Calculated properties

compound & case & functional & remark & BE(W 4f7/2) relative to the Fermi edge with single-line experimental calibration [eV] & XPS chemical shift of W 4f7/2 from the substrate component [eV] & initial-state contribution to the W 4f7/2 core-level shift relative to the substrate peak [eV] & final-state (screening) contribution to the W 4f7/2 binding energy shift from the substrate line [eV] \\
\hline
bare W(110) & surface W atom (bonded to 10 W, and to N of the adsorbate; 0.2 Å above the adsorbate-free surface's top heavy atom) beside intact adsorbed HfCp(NMe2)3, coverage 0.88 per nm² & r2SCAN ΔSCF on r2SCAN+rVV10 geometries & its lab check passed, but had no case like this; partly dissociated, with a bond stretched by over 18% & 31.30 & -0.10 & 0.06 & -0.16 \\